[PBE+U] Gd2Pd6Ga3Al15 (R32, no. 155): formation energy per atom = -0.60 eV/atom
[PBEsol] Sn3PtS8 (R-3m, no. 166), -0.8% biaxial strain in the (0001) plane: theoretical minimum vertical band gap = 0.984 eV
[SCAN] Ba2ZrGeO6 (I4/mmm, no. 139), on the lattice of Ba2ZrPbO6: theoretical Eg = 2.85 eV
[LDA] Cu3Ti-type Cu3Sn, +1.5% biaxial strain in the (001) plane: longest Cu–neighbour distance in the first coordination sphere = 2.861 Å, lattice strain Δd/d0 of the (001) planes = -2.071 %
[HSE06@PBE] Ge3Si3N8 (P-6, no. 174), +3% biaxial strain in the (0001) plane: theoretical minimum vertical band gap = 3.956 eV
[GFN1-xTB (tight binding)] C7Si (P3m1, no. 156): B0 = 398 GPa
[vdW-DF-C09] PbSnSSe (Amm2, no. 38), +1.6% uniaxial strain along [100], other dimensions held: theoretical Eg = 0.63 eV
[PBE] Cs2AgYCl6 (Fm-3m, no. 225): theoretical Eg = 3.85 eV
[PBE+D3(BJ)] 1T-PtSe2: mass per unit volume = 9.883 g/cm³, mean nearest-neighbour distance = 2.526 Å, lattice parameter a = 3.773 Å, lattice parameter c = 4.812 Å, average distance from the Pt site to its 6 nearest neighbors = 2.526 Å; vs experiment: density 9.53 g/cm³, a = 3.72, c = 5.06 Å (CdI2 type (C6))
[PBE] GaAl2N3 (P3m1, no. 156): lattice parameter a = 3.158 Å, lattice parameter c = 15.31 Å, mass per unit volume = 4.162 g/cm³, mean nearest-neighbour distance = 1.917 Å
[HSE06@PBE] Ge3Si7 (Cm), +2.4% uniaxial strain along [100], other dimensions held: theoretical Eg = 1.01 eV; vs experiment: Si0.7Ge0.3 (alloy, amorphous): optical gap 1.5 eV (film, hydrogenated (a-SiGe:H), Tauc plot)
[PET-OMAD-S (machine-learned potential)] LaScSi (I4/mmm, no. 139), on the lattice of LaScGe (remark: without LO-TO splitting): maximum zone-center phonon frequency (no LO-TO splitting) = 314 1/cm
[PET-OMat-S (machine-learned potential)] SiSn (R3m, no. 160), +5.4% shear strain between [1-100] and [11-20]: total energy per atom referenced to zero strain = 7.977 meV/atom, shear stress τ = 1.706 GPa
[PET-OMat-S (machine-learned potential)] Ti2TaVGe2Si6 (C2, no. 5), -3% uniaxial strain along [010]: total energy per atom referenced to zero strain = 11.00 meV/atom, uniaxial tensile stress (negative in compression) = -8.507 GPa
[PBE+U] Eu2SrTi3O9 (P63/mmc): V/N = 12.7 Å^3/atom
[PBE+U] BaCrSi2O7 (Cmcm, no. 63): lattice parameter a = 5.420 Å, b = 15.45 Å, lattice parameter c = 7.162 Å